Computed values

Within r²SCAN on HSE06 geometries, the Al–Mn complex (Al(Ga)–Mn(Ga)) in wurtzite gallium mononitride (space group No. 186) (charge +1, spin 3/2, about C1 symmetry, nucleus: Mn with 4 N at 1.87 to 1.93 Å, part of the defect and with the most spin) (remark: transition-metal guests' couplings missed their lab check; the orbital term is left out, and may be large) is found to have an isotropic ⁵⁵Mn HFC a_iso of -67.5 MHz and a ⁵⁵Mn anisotropic hyperfine coupling b (A∥ = a + 2b) of -25.5 MHz. Within DD-PBE0 on HSE06 geometries, Mn on the Hf site (Mn(Hf)) in ordered Hf₀.₅Zr₀.₅O₂ (space group No. 7) (polar orthorhombic phase, Hf and Zr in alternate (001) planes, charge 0, spin 3/2, about C1 symmetry, nucleus: Mn with 6 O at 1.85 to 2.06 Å, part of the defect and with the most spin) (remark: transition-metal guests' couplings missed their lab check; the orbital term is left out, and may be large) is found to have an isotropic ⁵⁵Mn HFC a_iso of -125 MHz and a ⁵⁵Mn anisotropic hyperfine coupling b (A∥ = a + 2b) of 6.44 MHz.